Sr4Te3 (R-3m) by LDA => average volume per atom 38 Å³/atom
Bi2GeO5 (Cmc2_1) by HSE06 => calculated min. direct gap 3.850 eV; vs lab value: Bi2GeO5 (orthorhombic, Cmc21): optical gap 3.35 eV (powder, nanostructure, from absorption edge near 370 nm, nanosheet microflowers, UV-vis diffuse reflectance)